Relaxed structures from a DFT study of interstitial H near the interface of amorphous Al2O3 on bixbyite In2O3(001)

They can include metastable forms and reference structures, such as a clean host or a free molecule. Learned potentials proposed many of the starting structures, and made any amorphous part.

A periodic cell (Al88HIn96O276, net moment 1 μB), relaxed in HSE06:
461
Lattice="10.1571 10.1571 0 -10.1571 10.1571 0 0 0 26.5713" pbc="T T T"
O -0.569 3.231 -0.002
O -3.712 4.003 0.174
O -3.727 14.135 0.185
O 1.952 4.499 0.261
O 1.941 14.65 0.26
O -6.29 9.489 0.364
O 3.836 9.496 0.387
In -7.483 7.783 0.956
In 2.66 7.76 0.965
In -2.282 2.702 1.129
In 0.088 4.953 1.087
In 7.599 7.774 1.143
In 0.209 9.841 1.081
In -2.291 12.844 1.126
In 0.08 15.112 1.087
In 0.208 20.002 1.082
In 2.708 2.792 1.247
In -2.547 7.76 1.15
In 5.3 10.741 1.247
In 2.71 12.951 1.248
In -4.806 5.442 1.272
In 5.359 5.428 1.285
In -4.87 10.732 1.254
O -0.845 1.249 2.111
O 1.192 6.433 2.148
O -3.845 9.095 2.136
O 6.307 9.104 2.148
O -0.847 11.401 2.105
O 1.19 16.59 2.144
O 4.189 14.207 2.244
O -6.154 6.799 2.332
O 4.005 6.793 2.336
O -5.971 14.202 2.251
O -8.447 9.173 2.419
O 1.708 9.17 2.421
O -1.415 4.142 2.488
O -3.363 6.348 2.53
O -1.084 8.667 2.478
O -1.422 14.293 2.485
O -3.36 16.512 2.529
O -1.088 18.829 2.477
O -6.498 11.501 2.557
O 3.665 11.503 2.554
O -3.664 11.887 2.636
O 6.498 11.895 2.633
O 1.368 3.636 2.686
O 1.368 13.792 2.687
In 2.651 5.245 3.328
In -2.335 10.284 3.333
In 7.823 10.288 3.337
In 2.648 15.406 3.322
In -0.18 2.679 3.692
In -4.638 7.769 3.674
In 0.478 7.764 3.658
In 5.52 7.77 3.677
In -0.181 12.835 3.689
In 0.476 17.92 3.652
In -5.245 12.838 3.773
In 4.913 12.842 3.769
In -7.496 10.315 3.999
In 2.665 10.316 3.996
In -2.367 5.23 4.067
In -2.365 15.387 4.065
O 1.348 1.705 4.841
O -1.052 6.811 4.809
O -6.153 8.73 4.761
O 4.004 8.73 4.762
O 1.348 11.86 4.838
O -3.717 13.843 4.829
O 6.44 13.843 4.83
O -1.052 16.969 4.807
O 3.656 4.139 4.919
O 1.726 6.363 4.883
O -3.37 9.193 4.858
O 6.789 9.194 4.862
O -1.412 11.435 4.87
O 8.745 11.436 4.874
O 3.656 14.298 4.914
O 1.726 16.521 4.881
O -3.839 6.442 5.237
O 6.319 6.441 5.237
O -8.907 9.115 5.209
O 1.253 9.115 5.211
O -0.954 4.039 5.263
O -6.061 11.494 5.284
O 4.097 11.495 5.281
O -0.954 14.195 5.261
In 0.153 0.499 6.228
In -2.382 2.701 6.235
In 2.685 2.708 6.236
In 0.156 5.59 6.229
In -7.487 7.781 6.218
In -2.405 7.784 6.215
In 2.671 7.782 6.22
In 7.753 7.784 6.216
In -4.931 9.97 6.214
In 5.227 9.972 6.214
In 0.154 10.657 6.226
In -2.382 12.858 6.233
In 2.685 12.865 6.232
In -4.938 15.061 6.246
In 5.217 15.061 6.244
In 0.156 15.747 6.226
O 1.268 4.054 7.209
O -6.063 6.443 7.199
O 4.094 6.443 7.2
O -0.977 9.125 7.176
O -3.817 11.522 7.182
O 6.34 11.523 7.184
O 1.268 14.211 7.207
O -0.976 19.282 7.177
O -6.517 9.208 7.545
O 3.641 9.208 7.546
O -1.04 1.731 7.641
O -3.362 4.129 7.559
O -1.427 6.367 7.555
O 1.334 6.82 7.646
O -3.751 8.758 7.623
O 6.406 8.758 7.625
O -8.442 11.443 7.588
O 1.715 11.444 7.587
O -1.04 11.888 7.638
O -3.361 14.285 7.558
O -1.426 16.524 7.555
O 1.333 16.977 7.645
O -6.132 13.827 7.678
O 4.025 13.827 7.676
In 2.681 5.248 8.437
In -2.404 10.329 8.402
In 7.752 10.329 8.404
In 2.68 15.405 8.436
In 0.497 2.708 8.767
In -5.297 7.798 8.752
In -0.209 7.79 8.762
In 4.86 7.799 8.753
In -4.585 12.866 8.778
In 0.497 12.865 8.765
In 5.571 12.867 8.778
In -0.209 17.946 8.762
In -2.389 5.252 9.093
In -7.481 10.327 9.109
In 2.676 10.327 9.109
In -2.389 15.408 9.093
O -3.746 6.829 9.833
O 6.412 6.828 9.833
O -1.043 3.67 9.869
O 1.326 8.764 9.888
O -1.434 9.217 9.927
O 8.723 9.217 9.928
O -3.366 11.449 9.937
O 6.79 11.45 9.938
O -6.141 11.892 9.931
O 4.016 11.892 9.931
O -1.043 13.827 9.868
O 1.326 18.921 9.888
O 1.708 4.133 9.981
O 3.632 6.393 9.961
O 1.708 14.29 9.98
O 3.632 16.55 9.96
O -3.789 4.072 10.3
O -0.966 6.439 10.326
O -6.074 9.158 10.315
O 4.083 9.159 10.315
O -3.789 14.229 10.3
O -0.967 16.596 10.326
O 1.252 1.368 10.355
O 1.252 11.525 10.354
In -2.378 2.72 11.28
In 2.679 2.689 11.345
In 0.137 4.886 11.301
In -4.911 5.613 11.277
In 5.246 5.612 11.277
In -7.476 7.827 11.301
In -2.435 7.799 11.272
In 2.681 7.827 11.301
In 7.722 7.799 11.273
In 0.117 10.005 11.3
In -4.964 10.696 11.324
In 5.193 10.696 11.324
In 2.679 12.846 11.344
In -2.378 12.877 11.28
In 0.137 15.042 11.301
In 0.117 20.162 11.3
O -3.868 9.146 12.221
O 6.289 9.146 12.221
O -6.024 14.202 12.165
O 4.132 14.202 12.164
O 1.234 6.433 12.347
O 1.234 16.59 12.346
O -0.986 1.376 12.373
O -0.986 11.533 12.374
O -1.406 4.126 12.632
O -3.36 6.374 12.596
O -1.065 8.778 12.626
O -3.741 11.975 12.631
O 6.416 11.975 12.632
O -1.406 14.283 12.633
O -3.36 16.531 12.596
O -1.065 18.935 12.626
O 1.353 3.655 12.744
O -6.131 6.879 12.679
O 4.026 6.879 12.68
O -8.48 9.195 12.656
O 1.677 9.196 12.656
O 1.352 13.812 12.743
O -6.537 11.469 12.841
O 3.62 11.469 12.84
In 2.735 5.275 13.382
In -2.486 10.292 13.427
In 7.671 10.291 13.427
In 2.734 15.432 13.381
In 0.387 7.755 13.785
In 0.386 17.911 13.785
In -0.166 2.731 13.91
In -4.639 7.748 13.922
In 5.518 7.748 13.923
In -5.24 12.891 13.857
In -0.166 12.888 13.91
In 4.917 12.891 13.856
In -2.288 5.313 14.143
In -2.288 15.47 14.143
In -7.593 10.218 14.278
In 2.564 10.218 14.278
O 3.817 4.245 14.808
O 3.817 14.401 14.806
O -1.243 6.986 14.852
O -3.173 8.956 14.871
O 6.984 8.956 14.872
O -1.243 17.143 14.852
O -5.988 9.051 14.978
O 4.168 9.051 14.978
O 1.056 1.404 15.069
O -3.442 3.571 15.084
O 1.055 11.562 15.069
O -3.442 13.728 15.085
O -4.042 6.145 15.242
O 6.115 6.144 15.243
O 2.143 6.275 15.249
O -1.484 11.281 15.198
O 8.673 11.281 15.197
O -4.359 11.403 15.207
O 5.797 11.403 15.207
O 2.143 16.432 15.248
O -0.818 4.162 15.322
O -0.818 14.319 15.322
O 1.102 8.896 15.43
O 1.103 19.053 15.429
Al -2.907 12.158 15.788
Al 7.25 12.159 15.787
Al -2.158 8.067 15.942
Al 7.999 8.067 15.942
Al -0.018 0.169 16.084
Al -5.378 10.29 16.084
Al -0.018 10.326 16.084
Al 4.779 10.29 16.084
Al -4.131 4.741 16.25
O -6.821 11.309 16.246
O 3.336 11.309 16.246
Al 3.051 4.922 16.281
Al -4.131 14.898 16.251
Al 3.051 15.08 16.279
O 1.596 3.859 16.412
O 1.597 14.016 16.412
Al 1.915 2.081 16.716
Al 0.05 4.765 16.711
Al 1.665 7.286 16.665
Al 1.916 12.238 16.717
Al 0.051 14.922 16.712
Al 1.666 17.444 16.664
O -1.018 9.056 16.913
O -1.018 19.212 16.913
O -5.528 14.251 17.118
O 4.629 14.252 17.116
O 0.103 6.496 17.186
O 0.104 16.653 17.186
O -2.7 4.876 17.392
O -3.092 7.603 17.357
O 7.065 7.603 17.357
O -2.7 15.033 17.393
O 0.638 1.067 17.523
O 0.638 11.223 17.523
O 2.845 6.112 17.638
O -4.585 9.895 17.584
O 5.571 9.894 17.584
O -2.855 12.215 17.557
O 7.301 12.215 17.556
O 2.846 16.27 17.636
O 1.461 8.487 18.022
O 1.462 18.645 18.02
O -0.397 3.931 18.307
O -0.396 14.088 18.308
Al -2.163 3.473 18.408
Al -2.565 6.32 18.4
Al -0.296 8.136 18.353
Al -2.162 13.63 18.409
Al -2.565 16.478 18.4
Al -0.295 18.293 18.352
O 2.453 2.769 18.46
O 2.453 12.927 18.46
Al -4.301 8.295 18.576
Al 5.855 8.294 18.577
Al -5.986 13.357 18.558
Al 4.17 13.359 18.556
Al -3.648 10.969 18.718
Al 6.508 10.97 18.717
O -6.014 7.99 18.973
O 4.143 7.987 18.975
Al 1.096 3.586 19.34
Al -7.557 8.708 19.346
Al 2.601 8.706 19.347
Al -9.395 10.859 19.264
Al 0.762 10.858 19.263
Al 1.097 13.742 19.342
Al 3.353 6.211 19.395
O -3.944 6.593 19.399
O 6.215 6.593 19.402
O -1.254 6.953 19.446
O -5.147 11.968 19.38
O 5.009 11.971 19.377
Al 3.359 16.374 19.392
O -1.253 17.11 19.445
O -3.336 9.406 19.595
O 6.82 9.408 19.595
O -0.416 9.536 19.599
O -0.416 19.693 19.598
O -3.221 3.906 19.722
O 4.29 4.562 19.656
O -3.221 14.06 19.723
O 4.29 14.722 19.653
O -7.698 10.415 19.762
O 2.459 10.415 19.761
O -2.44 11.598 20.046
O 7.717 11.601 20.045
O 0.302 2.191 20.155
O 1.881 4.88 20.238
O 0.302 12.346 20.156
O 1.884 15.032 20.244
O 2.118 7.323 20.308
O 2.117 17.478 20.302
Al -4.212 5.314 20.594
Al -4.21 15.469 20.595
Al -1.916 9.832 20.654
Al 8.242 9.832 20.653
Al -6.225 11.173 20.776
Al 3.93 11.175 20.773
Al -3.667 12.724 20.919
Al 6.488 12.727 20.916
O -5.869 6.263 21.211
O 4.288 6.257 21.214
Al -1.586 16.939 21.25
Al -1.587 6.783 21.251
Al 3.694 4.244 21.415
Al 3.689 14.402 21.41
Al -0.899 2.264 21.548
O -7.056 12.637 21.509
O 3.098 12.637 21.507
Al 1.67 6.162 21.638
Al -0.895 12.42 21.551
Al 1.672 16.32 21.636
O -2.845 5.678 21.733
O -4.624 11.387 21.738
O 5.529 11.392 21.733
O -2.842 15.831 21.731
O -2.255 8.372 21.795
O 7.904 8.371 21.793
O -6.416 9.503 21.781
O 3.741 9.502 21.779
O -4.704 14.104 21.788
O 5.449 14.107 21.785
O -0.098 6.12 21.996
O -0.971 10.691 22.012
O 9.187 10.693 22.008
O -0.096 16.276 21.995
O -2.401 2.945 22.11
O -2.397 13.1 22.11
Al -6.166 7.721 22.193
Al 3.991 7.719 22.191
O 0.144 3.39 22.486
O 0.148 13.547 22.488
O 2.488 4.675 22.677
O 2.492 14.833 22.68
Al 1.821 2.862 22.805
Al 1.825 13.02 22.808
O 2.409 7.349 22.868
O 2.407 17.508 22.865
O -8.657 11.137 22.953
O 1.503 11.136 22.955
Al -3.213 4.244 23.085
Al -3.208 14.399 23.084
Al -7.213 10.163 23.21
Al 2.948 10.161 23.209
Al -3.211 8.307 23.338
Al 6.946 8.316 23.335
Al 0.01 0.091 23.404
Al -0.186 4.957 23.395
Al 0.014 10.247 23.405
Al -0.181 15.115 23.394
O -4.928 7.74 23.482
O 5.232 7.738 23.477
Al -4.421 11.357 23.482
Al 5.736 11.365 23.476
O 0.127 8.588 23.966
O -3.25 10.033 23.981
O 6.923 10.051 23.956
O 0.124 18.746 23.965
O -6.04 11.086 24.133
O 4.119 11.086 24.132
O -1.714 4.696 24.162
O -4.022 5.399 24.179
O -3.987 12.895 24.177
O 6.163 12.903 24.172
O -1.71 14.857 24.161
O -4.016 15.553 24.175
O -2.198 7.41 24.441
O -2.202 17.577 24.444
Al 1.772 7.71 24.546
Al 1.768 17.867 24.544
O 1.639 3.163 24.587
O 0.87 5.879 24.557
O 1.643 13.32 24.588
O 0.872 16.037 24.556
O -7.647 9.357 24.662
O 2.515 9.358 24.664
O -0.664 1.066 24.783
O -0.662 11.223 24.784
Al 4.834 6.342 24.895
Al -5.32 6.358 24.899
Al 2.322 4.864 25.149
Al -2.651 5.835 25.245
Al 2.326 15.027 25.154
Al -2.646 15.998 25.238
O 4.103 4.584 25.274
O 4.108 14.749 25.298
Al -0.694 7.796 25.403
Al -2.226 10.515 25.38
Al 7.924 10.519 25.378
Al -0.695 17.961 25.406
O 3.148 6.819 25.466
O 3.145 16.977 25.464
Al 0.468 2.263 25.578
Al 0.468 12.425 25.58
Al -4.896 13.428 25.583
Al 5.269 13.436 25.587
Al -6.928 10.639 25.758
Al 3.225 10.648 25.757
H 5.62 9.063 26.007
O -4.125 6.728 26.296
O 6.03 6.698 26.298
O 0.889 8.085 26.334
O -1.531 9.162 26.323
O 8.628 9.173 26.325
O 0.89 18.246 26.335
O -5.945 12.169 26.442
O 4.218 12.169 26.442
O -1.359 6.359 26.543
O -8.567 11.341 26.535
O -3.207 11.318 26.533
O 1.59 11.344 26.534
O 6.962 11.354 26.527
O -1.362 16.523 26.541
O -0.58 13.386 26.567

A periodic cell (Al88HIn96O276, charge -1), relaxed in HSE06:
461
Lattice="10.1571 10.1571 0 -10.1571 10.1571 0 0 0 26.5713" pbc="T T T"
O -0.602 3.211 -0.002
O -3.729 3.975 0.181
O 1.904 4.475 0.268
O -3.774 14.073 0.251
O 1.939 14.664 0.264
O -6.306 9.483 0.369
O 3.847 9.492 0.382
In -7.501 7.777 0.944
In 2.662 7.768 0.957
In -2.306 2.664 1.113
In 0.055 4.94 1.091
In 7.58 7.749 1.122
In -2.557 7.756 1.139
In 0.204 9.831 1.074
In -2.296 12.83 1.129
In 0.063 15.123 1.057
In 0.184 19.982 1.053
In 2.687 2.781 1.24
In 5.279 10.724 1.249
In 2.697 12.949 1.242
In -4.813 5.431 1.262
In 5.35 5.407 1.303
In -4.882 10.727 1.254
O -0.862 1.226 2.104
O -3.859 9.086 2.135
O 6.298 9.087 2.138
O -0.853 11.393 2.106
O 1.172 16.585 2.137
O 1.171 6.417 2.155
O 4.181 14.204 2.245
O -6.167 6.792 2.324
O -6.003 14.193 2.263
O 3.993 6.784 2.35
O -8.469 9.168 2.413
O 1.7 9.164 2.432
O -1.44 4.117 2.487
O -3.373 6.34 2.525
O -1.099 8.662 2.481
O -1.421 14.292 2.481
O -3.364 16.499 2.544
O -1.104 18.807 2.461
O -6.512 11.493 2.558
O 3.651 11.502 2.561
O -3.675 11.87 2.65
O 6.485 11.877 2.631
O 1.352 3.617 2.696
O 1.366 13.784 2.689
In 2.629 5.236 3.324
In -2.345 10.274 3.33
In 7.812 10.267 3.323
In 2.637 15.401 3.31
In 0.463 17.916 3.641
In -0.199 2.661 3.683
In -4.649 7.76 3.663
In 0.468 7.757 3.652
In 5.509 7.759 3.671
In -0.187 12.83 3.681
In -5.259 12.831 3.77
In 4.902 12.836 3.763
In -7.511 10.307 3.99
In 2.654 10.309 3.996
In -2.377 5.22 4.059
In -2.37 15.38 4.064
O 1.335 1.695 4.844
O -1.061 6.803 4.808
O -6.162 8.723 4.756
O 3.998 8.726 4.766
O 1.339 11.856 4.841
O -3.727 13.837 4.828
O 6.43 13.834 4.83
O -1.057 16.965 4.81
O 3.644 4.134 4.926
O 1.717 6.356 4.888
O -3.379 9.184 4.858
O 6.781 9.185 4.859
O -1.42 11.429 4.87
O 8.731 11.422 4.87
O 3.647 14.295 4.914
O 1.719 16.515 4.875
O -3.848 6.435 5.233
O 6.312 6.435 5.245
O -8.917 9.106 5.207
O 1.244 9.108 5.216
O -0.965 4.03 5.262
O -6.073 11.487 5.284
O 4.09 11.491 5.284
O -0.96 14.19 5.261
In 0.144 0.493 6.224
In -2.39 2.693 6.229
In 2.675 2.702 6.232
In 0.147 5.583 6.225
In -7.494 7.775 6.211
In -2.413 7.777 6.21
In 2.663 7.776 6.218
In 7.745 7.777 6.213
In -4.938 9.964 6.207
In 5.22 9.965 6.21
In 0.146 10.653 6.224
In -2.389 12.851 6.227
In 2.678 12.862 6.227
In -4.947 15.055 6.243
In 5.21 15.055 6.239
In 0.151 15.744 6.221
O 1.26 4.049 7.21
O -6.069 6.439 7.197
O 4.088 6.439 7.202
O -0.985 9.121 7.175
O -3.824 11.516 7.181
O 6.333 11.517 7.184
O 1.263 14.208 7.207
O -0.984 19.277 7.177
O -6.523 9.201 7.543
O 3.635 9.203 7.547
O -1.047 1.726 7.64
O -3.367 4.125 7.558
O -1.433 6.364 7.555
O 1.327 6.814 7.649
O -3.757 8.752 7.622
O 6.401 8.755 7.625
O -8.449 11.438 7.589
O 1.71 11.441 7.588
O -1.046 11.885 7.639
O -3.366 14.279 7.558
O -1.43 16.52 7.555
O 1.329 16.973 7.643
O -6.139 13.822 7.681
O 4.019 13.823 7.676
In 2.676 5.245 8.436
In -2.41 10.325 8.4
In 7.747 10.325 8.402
In 2.677 15.403 8.433
In -5.302 7.794 8.749
In 0.492 2.704 8.765
In -0.214 7.788 8.76
In 4.855 7.795 8.752
In -4.589 12.863 8.776
In 0.494 12.862 8.763
In 5.568 12.864 8.776
In -0.212 17.944 8.759
In -2.393 5.249 9.091
In -7.482 10.324 9.107
In 2.674 10.325 9.108
In -2.392 15.405 9.091
O -3.748 6.828 9.834
O 6.41 6.827 9.833
O -1.045 3.669 9.868
O 1.323 8.763 9.887
O -1.437 9.216 9.927
O 8.721 9.215 9.927
O -3.368 11.448 9.936
O 6.789 11.448 9.938
O -6.143 11.889 9.931
O 4.014 11.89 9.93
O -1.044 13.826 9.867
O 1.324 18.918 9.886
O 1.705 4.131 9.981
O 3.628 6.391 9.962
O 1.705 14.288 9.978
O 3.629 16.548 9.959
O -3.79 4.071 10.3
O -0.968 6.438 10.326
O -6.074 9.157 10.313
O 4.082 9.158 10.315
O -3.79 14.228 10.3
O -0.968 16.595 10.326
O 1.252 1.367 10.354
O 1.251 11.525 10.354
In -2.378 2.719 11.28
In 2.68 2.69 11.345
In 0.137 4.886 11.302
In -4.911 5.613 11.278
In 5.246 5.613 11.278
In -7.476 7.826 11.301
In -2.435 7.8 11.274
In 2.681 7.828 11.302
In 7.722 7.799 11.273
In 0.117 10.004 11.301
In -4.964 10.695 11.325
In 5.192 10.695 11.326
In 2.68 12.846 11.344
In -2.378 12.876 11.279
In 0.138 15.043 11.301
In 0.118 20.16 11.299
O -3.867 9.148 12.223
O 6.291 9.147 12.222
O -6.025 14.204 12.163
O 4.133 14.202 12.161
O 1.235 16.591 12.349
O -0.986 1.376 12.37
O 1.234 6.434 12.351
O -0.987 11.534 12.372
O -1.406 4.126 12.632
O -3.357 6.374 12.598
O -1.063 8.779 12.626
O -3.741 11.977 12.63
O 6.418 11.975 12.633
O -1.406 14.284 12.631
O -3.358 16.531 12.595
O -1.062 18.935 12.624
O 1.353 3.658 12.741
O -6.126 6.879 12.678
O 4.029 6.881 12.68
O -8.475 9.198 12.65
O 1.682 9.199 12.652
O 1.353 13.814 12.739
O -6.532 11.47 12.838
O 3.624 11.468 12.838
In 2.736 5.277 13.385
In -2.486 10.294 13.431
In 7.674 10.292 13.429
In 2.739 15.431 13.382
In 0.391 7.76 13.79
In 0.389 17.915 13.788
In -0.163 2.733 13.912
In -4.634 7.744 13.929
In 5.52 7.749 13.93
In -5.236 12.891 13.861
In -0.163 12.89 13.911
In 4.921 12.885 13.863
In -2.283 5.314 14.146
In -2.284 15.473 14.144
In -7.588 10.219 14.277
In 2.568 10.22 14.283
O 3.811 4.236 14.803
O 3.817 14.389 14.801
O -1.238 6.988 14.853
O -3.165 8.952 14.873
O 6.992 8.955 14.871
O -1.241 17.147 14.851
O -5.979 9.054 14.977
O 4.177 9.055 14.983
O 1.065 1.413 15.061
O -3.433 3.571 15.085
O 1.06 11.571 15.063
O -3.435 13.731 15.087
O -4.04 6.137 15.245
O 6.115 6.141 15.239
O -1.48 11.284 15.197
O 8.682 11.284 15.193
O -4.346 11.403 15.204
O 5.806 11.401 15.212
O 2.177 16.441 15.245
O -0.808 4.168 15.322
O 2.167 6.288 15.252
O -0.811 14.324 15.319
O 1.104 8.913 15.418
O 1.112 19.066 15.416
Al -2.899 12.164 15.794
Al 7.259 12.16 15.789
Al -2.146 8.071 15.947
Al 8.005 8.071 15.949
Al -0.004 0.172 16.081
Al -5.369 10.295 16.084
Al -0.011 10.331 16.083
Al 4.784 10.292 16.097
O -6.811 11.316 16.233
O 3.34 11.314 16.236
Al -4.109 4.739 16.262
Al 3.064 4.924 16.284
Al -4.114 14.902 16.259
Al 3.069 15.076 16.28
O 1.603 3.867 16.404
O 1.606 14.023 16.398
Al 1.93 2.093 16.712
Al 0.056 4.767 16.719
Al 1.688 7.279 16.683
Al 1.923 12.247 16.716
Al 0.06 14.923 16.711
Al 1.694 17.434 16.669
O -1.007 9.059 16.914
O -1.002 19.214 16.907
O -5.517 14.252 17.109
O 4.643 14.25 17.114
O 0.118 6.499 17.183
O 0.13 16.653 17.169
O -2.677 4.876 17.397
O -3.084 7.603 17.356
O 7.068 7.604 17.358
O -2.687 15.037 17.396
O 0.657 1.075 17.512
O 0.638 11.238 17.515
O 2.855 6.106 17.645
O -4.574 9.905 17.583
O 5.574 9.902 17.598
O -2.847 12.227 17.561
O 7.317 12.224 17.552
O 2.867 16.266 17.637
O 1.478 8.502 18.01
O 1.487 18.645 18.006
O -0.377 3.944 18.32
O -0.382 14.093 18.305
Al -0.273 18.296 18.349
Al -2.144 3.468 18.428
Al -2.555 6.323 18.406
Al -0.274 8.141 18.358
O 2.462 12.943 18.45
Al -2.148 13.638 18.421
Al -2.558 16.484 18.407
O 2.47 2.786 18.454
Al -4.29 8.301 18.578
Al 5.87 8.303 18.608
Al -5.97 13.376 18.564
Al 4.184 13.362 18.562
Al -3.643 10.982 18.725
Al 6.53 10.98 18.723
O -6.004 7.997 18.967
O 4.15 7.992 18.985
Al -7.546 8.715 19.346
Al -9.368 10.879 19.255
Al 0.767 10.868 19.256
Al 1.109 13.747 19.347
Al 1.127 3.605 19.358
Al 3.358 6.223 19.413
O -3.936 6.604 19.4
O 6.225 6.604 19.407
O -1.242 6.961 19.442
Al 2.609 8.718 19.362
O -5.135 11.984 19.382
O 5.025 11.981 19.376
Al 3.374 16.38 19.395
O -1.226 17.099 19.426
O -3.329 9.417 19.595
O 6.893 9.421 19.567
O -0.41 9.546 19.595
O -0.369 19.704 19.577
O -3.214 3.928 19.723
O 4.325 4.579 19.65
O 2.46 10.436 19.727
O -3.193 14.083 19.739
O 4.302 14.73 19.653
O -7.675 10.427 19.753
O -2.434 11.612 20.05
O 7.744 11.638 20.031
O 0.326 2.204 20.145
O 0.303 12.353 20.153
O 1.903 15.036 20.244
O 1.939 4.874 20.272
O 2.081 7.322 20.268
O 2.125 17.484 20.298
Al -4.199 5.329 20.603
Al -4.211 15.496 20.614
Al -1.908 9.84 20.654
Al 8.3 9.819 20.651
Al -6.219 11.193 20.784
Al 3.92 11.171 20.797
Al -3.662 12.744 20.927
Al 6.491 12.736 20.913
O 4.255 6.235 21.245
O -5.859 6.279 21.206
Al -1.546 16.947 21.25
Al -1.555 6.792 21.253
Al 3.688 4.286 21.423
Al 3.694 14.401 21.409
Al -0.896 2.288 21.524
O 3.09 12.65 21.503
O -7.051 12.656 21.515
Al -0.894 12.427 21.552
Al 1.689 16.319 21.637
O -2.824 5.694 21.733
Al 1.744 6.228 21.674
H 5.772 8.362 21.725
O -4.618 11.397 21.74
O 5.525 11.417 21.726
O -2.242 8.378 21.792
O 8.111 8.393 21.788
O -6.414 9.511 21.784
O 3.66 9.571 21.778
O -4.696 14.114 21.797
O 5.456 14.126 21.788
O -2.85 15.882 21.756
O -0.054 6.15 21.993
O -0.974 10.698 22.014
O 9.21 10.731 21.986
O -0.072 16.248 21.982
O -2.395 2.96 22.102
O -2.393 13.111 22.121
Al -6.162 7.73 22.196
Al 4.215 7.785 22.235
O 0.153 3.412 22.457
O 0.152 13.546 22.489
O 2.496 4.686 22.722
O 2.506 14.837 22.685
Al 1.823 2.88 22.811
Al 1.828 13.022 22.816
O 2.503 7.407 22.864
O 2.413 17.51 22.864
O -8.657 11.147 22.966
O 1.479 11.156 22.983
Al -3.205 4.239 23.087
Al -3.217 14.4 23.102
Al 6.806 8.284 23.172
Al -7.22 10.166 23.212
Al 2.908 10.154 23.227
Al -3.202 8.302 23.331
Al -0.003 0.095 23.385
Al -0.166 4.972 23.374
Al 0.002 10.251 23.413
Al -0.174 15.113 23.39
O -4.92 7.734 23.482
Al -4.427 11.352 23.485
Al 5.709 11.35 23.467
O 5.122 7.688 23.791
O 6.868 10.03 23.927
O 0.134 8.589 23.961
O -3.255 10.026 23.978
O 0.136 18.752 23.95
O -1.696 4.701 24.149
O -6.045 11.085 24.133
O 4.09 11.095 24.136
O -1.71 14.878 24.148
O -4.013 5.393 24.181
O -3.988 12.878 24.196
O 6.156 12.892 24.167
O -4.043 15.499 24.233
O -2.187 7.406 24.433
O -2.254 17.612 24.368
Al 1.8 7.709 24.521
O 0.877 16.039 24.549
Al 1.757 17.866 24.541
O 1.6 3.179 24.59
O 0.861 5.914 24.553
O 1.634 13.333 24.596
O -7.64 9.348 24.662
O 2.483 9.37 24.698
O -0.694 1.055 24.768
O -0.677 11.218 24.796
Al -5.318 6.353 24.896
Al 4.812 6.344 24.964
Al 2.303 4.881 25.171
Al -2.635 5.835 25.23
Al 2.326 15.034 25.154
Al -2.652 16.055 25.184
O 4.081 4.579 25.34
Al 7.881 10.491 25.33
O 4.109 14.749 25.299
Al -0.739 17.981 25.348
Al -0.679 7.789 25.399
Al -2.239 10.502 25.383
O 3.088 6.786 25.541
O 3.143 16.974 25.463
Al 0.438 2.255 25.568
Al 0.461 12.423 25.579
Al -4.905 13.428 25.594
Al 5.259 13.421 25.581
Al -6.939 10.633 25.758
Al 3.223 10.642 25.766
O -4.124 6.722 26.294
O 6.044 6.689 26.348
O -1.551 9.146 26.317
O 8.594 9.163 26.302
O 0.865 18.247 26.322
O 0.863 8.111 26.369
O -5.964 12.152 26.444
O 4.206 12.171 26.448
O -1.363 6.347 26.541
O -8.59 11.332 26.523
O -3.214 11.294 26.548
O 6.927 11.304 26.513
O 1.581 11.354 26.546
O -1.369 16.536 26.491
O -0.589 13.385 26.565
